Simulation summary

We ran r²SCAN+rVV10//rev-vdW-DF2 on the reaction TaBr* → Ta* + Br* on Si-terminated TaSi2(10-12) precovered with 3.9 Cl per nm² (1.53 nm² cell) (remark: the same calculation in rev-vdW-DF2 missed its lab check on clean surfaces' barriers; an adsorbed state may be short-lived; only an estimate, as no saddle converged) and found that its reverse activation barrier from the separately adsorbed products is 0.65 eV.
We ran RPBE//rev-vdW-DF2 on the SiH2I–I bond-breaking step SiH2I2* → SiH2I* + I* on Si-terminated NbSi2(10-12) with 3.9 N(CH3)2 nm⁻² preadsorbed (1.53 nm² cell) (remark: the layer rearranges into a higher form than its reference, and a lower one may exist; only an estimate, as no saddle converged) and found that its reverse activation barrier from the separately adsorbed products is 1.86 eV.
When the SiHCl2–Cl bond-breaking step SiHCl3* → SiHCl2* + Cl* on Si-terminated CoSi2(111) with 1.8 PF3 nm⁻² preadsorbed (1.12 nm² cell) is calculated with RPBE//rev-vdW-DF2, the reverse activation barrier from the separately adsorbed products is 1.77 eV, the energy of the transition state relative to the gas-phase reactant is 1.73 eV and the energy of the transition state less that on the clean surface, both relative to the gas is 0.19 eV.
We ran RPBE//rev-vdW-DF2 on SiH2I2* → SiHI2* + H* on δ-Ni2Si(100) (b < a < c), Ni-terminated, 5.7 I nm⁻² precoverage (1.05 nm² cell) and found that its reverse activation barrier from the separately adsorbed products is 0.46 eV, its energy of the transition state relative to the gas-phase reactant is 1.12 eV and its energy of the transition state less that on the clean surface, both relative to the gas is 2.54 eV.